[LAK on r²SCAN geometries] InGaZnO4 (amorphous, low density, 4.75 g/cm³), In atom (bonded to 5 O; to 4 O without the defect; 3.38 Å from the defect) at interstitial H (charge +1; as a hydroxyl; nearest metals Ga at 2.3 Å, Ga at 2.6 Å, In at 2.7 Å, Ga at 2.9 Å and Ga at 3.1 Å) (remark: such values missed their lab check, which had only other elements; a learned potential made the glass; includes a lasting rearrangement of the glass): quadrupole coupling C_Q of ¹¹⁵In = -155 MHz
[HSE06 on r²SCAN geometries] a-InGaZnO (In:Ga:Zn = 3:1:1), In atom (bonded to 6 O at 2.05 to 2.47 Å), non-defective cell, melt-quench realization 4 (remark: such values missed their lab check, which had only other elements; a learned potential made the glass): quadrupole coupling C_Q of ¹¹⁵In = 212 MHz
[HSE06 on r²SCAN geometries] a-InGaZnO (In:Ga:Zn = 4:2:3), In atom (bonded to 6 O; to 5 O without the defect; 2.57 Å from the defect) at interstitial H (charge +1; as a hydroxyl; nearest metals Zn at 2.3 Å, In at 2.6 Å, In at 2.6 Å, Zn at 2.6 Å and In at 3.0 Å) (remark: such values missed their lab check, which had only other elements; a learned potential made the glass; the structure isn't a minimum in HSE06; includes a lasting rearrangement of the glass): quadrupole coupling C_Q of ¹¹⁵In = 332 MHz
[r2SCAN] amorphous InZnO_x (In/Zn = 1/2), In atom (bonded to 5 O; to 6 O without the defect; 3.19 Å from the defect) at an O vacancy (charge 0; the missing O was bonded to 3 In and 1 Zn; nearest metals In at 1.2 Å, Zn at 2.1 Å, In at 2.3 Å, In at 3.1 Å and In at 3.2 Å) (remark: such values missed their lab check, which had only other elements; a learned potential made the glass; the structure isn't a minimum in HSE06): quadrupole coupling C_Q of ¹¹⁵In = 249 MHz, field-gradient asymmetry η = 0.76